Calculated properties

Q: What does optB88-vdW on rev-vdW-DF2 geometries give for an ordered monolayer of the phosphonic acid C18H39O3P (R-PO(OH)2 → RPO3* + H2, R = octadecyl) on bare Ru(0001) (3.97 molecules per nm², 1 per cell) (remark: not checked against measurements)?
A: The grafting energy per molecule from the vapour onto the ungrafted surface (favourable when negative) is -4.10 eV.

Task: estimate the r2SCAN+rVV10 on rev-vdW-DF2 geometries result for an ordered monolayer of the sulfonic acid C8H18O3S (R-SO3H → RSO3* + H*, R = octyl, H* on a surface anion) on bare tetragonal SrTiO3(001), TiO2-ended (Γ = 2.2 molecules nm⁻², 2/cell) (remark: not checked against measurements).
Answer: grafting energy per molecule from the vapour onto the ungrafted surface (favourable when negative) -3.55 eV

Q: What does BEEF-vdW on rev-vdW-DF2 geometries give for an ordered monolayer of the amine C10H6F17N (R-NH2 → RNH2*, R = 1H,1H,2H,2H-perfluorodecyl) on bare wurtzite ZnO(10-10) (Γ = 1.99 molecules nm⁻², 1/cell) (remark: not checked against measurements)?
A: The grafting energy per molecule from the vapour onto the ungrafted surface (favourable when negative) is -2.02 eV.

Task: estimate the optB88-vdW on rev-vdW-DF2 geometries result for an ordered monolayer of the thiol C11H22S (R-SH → RS* + ½ H2, R = undec-10-enyl) on bare Au(111) (4.58 molecules per nm², 1 per cell) (remark: not checked against measurements; without the metal adatoms that real thiolates bind; without the herringbone reconstruction).
Answer: grafting energy per molecule from the vapour onto the ungrafted surface (favourable when negative) -1.72 eV

Task: estimate the BEEF-vdW on rev-vdW-DF2 geometries result for an ordered monolayer of the phosphonic acid C7H9O3P (R-PO(OH)2 → RPO3H* + ½ H2, R = benzyl) on bare Ta(110) surface (Γ = 5.21 molecules nm⁻², 2/cell) (remark: not checked against measurements).
Answer: grafting energy per molecule from the vapour onto the ungrafted surface (favourable when negative) -2.02 eV and work function Φ of the uncoated substrate 5.01 eV

Task: estimate the r2SCAN+rVV10 on rev-vdW-DF2 geometries result for an ordered monolayer of the alkyne C8H6 (R-C≡CH → RCC* + ½ H2, R = phenyl) on bare Ni(111) (3.21 molecules per nm², 1 per cell) (remark: not checked against measurements).
Answer: grafting energy per molecule from the vapour onto the ungrafted surface (favourable when negative) -2.31 eV and work function Φ of the uncoated substrate 5.01 eV

Task: estimate the r2SCAN+rVV10 on rev-vdW-DF2 geometries result for an ordered monolayer of the thiol C11H24OS (R-SH → RS* + H*, R = 11-hydroxyundecyl, H* on a surface anion) on bare monoclinic ZrO2(-111) (2.25 molecules per nm², 1 per cell) (remark: not checked against measurements).
Answer: grafting energy per molecule from the vapour onto the ungrafted surface (favourable when negative) -2.58 eV

Q: What does rev-vdW-DF2 give for an ordered monolayer of the alcohol C18H38O (R-OH → RO* + ½ H2, R = octadecyl) on bare Ir(111) (5.24 molecules per nm², 1 per cell) (remark: not checked against measurements; a thicker slab probably binds a little more strongly)?
A: The grafting energy per molecule from the vapour onto the ungrafted surface (favourable when negative) is -1.36 eV and the grafting energy per unit area from the vapour onto the ungrafted surface (negative = favourable) is -7.1 eV/nm².

Q: What does BEEF-vdW on rev-vdW-DF2 geometries give for an ordered monolayer of the carboxylic acid C13H26O2 (R-COOH → RCOO* + ½ H2, R = dodecyl) on bare Al(111) (3.63 molecules per nm², 1 per cell) (remark: not checked against measurements; a thicker slab binds a little more weakly)?
A: The grafting energy per molecule from the vapour onto the ungrafted surface (favourable when negative) is -2.41 eV.

Task: estimate the optB88-vdW on rev-vdW-DF2 geometries result for an ordered monolayer of the thiol C12H26S (R-SH → RS* + ½ H2, R = dodecyl) on pristine NiAl(110) (Γ = 4.33 molecules nm⁻², 1/cell) (remark: not checked against measurements).
Answer: grafting energy per molecule from the vapour onto the ungrafted surface (favourable when negative) -2.46 eV

Q: What does BEEF-vdW on rev-vdW-DF2 geometries give for an ordered monolayer of the carboxylic acid C7H6O2 (R-COOH → RCOO* + ½ H2, R = phenyl) on bare RuAl(110) (3.99 molecules per nm², 2 per cell) (remark: not checked against measurements; r2SCAN+rVV10's magnetism here may be an artefact)?
A: The grafting energy per molecule from the vapour onto the ungrafted surface (favourable when negative) is -1.37 eV and the work function Φ of the uncoated substrate is 4.91 eV.

Q: What does r2SCAN+rVV10 on rev-vdW-DF2 geometries give for an ordered monolayer of the sulfonic acid C10H5F17O3S (R-SO3H → RSO3* + ½ H2, R = 1H,1H,2H,2H-perfluorodecyl) on bare Pt(111) surface (Γ = 3 molecules nm⁻², 1/cell) (remark: not checked against measurements)?
A: The grafting energy per molecule from the vapour onto the ungrafted surface (favourable when negative) is -1.51 eV and the work function Φ of the uncoated substrate is 5.84 eV.